- hydroxylated (0001) surface of α-Al2O3 at a bridging OH coverage of 15.3 nm⁻², band of the O-H stretch of weakly hydrogen-bonded OH bonded to two Al (2 modes per cell) at the reacting site after the step O-H* + SiMe3(NMe2) → O-SiMe3* + HNMe2, computational cell 1.4 nm² in area: PBEsol (remark: not checked against measurements; the product may have lower forms; rough, from few k-points) infrared intensity (per cell, summed over both in-plane directions) 91 km/mol
- gas-phase reaction GaBr → Ga + Br: PBE0-D3(BJ) Ga-Br distance to the leaving ligand in the reactant 2.367 Å, total Wiberg-Mayer bond order to the leaving ligand 1.15, relaxed force constant of the bond that breaks 148 N/m, Bader charge on the leaving ligand in the reactant -0.61 e, electronic dissociation energy to unrelaxed fragments 422 kJ/mol
- intermediate of the gas-phase reaction RuO4 + Si(NH2)3 → RuO3 + Si(O)(NH2)3, doublet, with both the old and the new bonds; second reactant: a molecular model of a K centre, which is a threefold Si with an unpaired electron; surface modeled: silicon nitride: r2SCAN-D4//ωB97X-D3(BJ) (remark: not checked against measurements) enthalpy at 298 K relative to the separated reactants -339.5 kJ/mol
- one additional La atom in an amorphous SiOₓ network with x = 1.5, q = +1, average of the lowest-energy sites of the cells: r2SCAN (remark: the glass is a bond-switching model) net spin moment 0 μB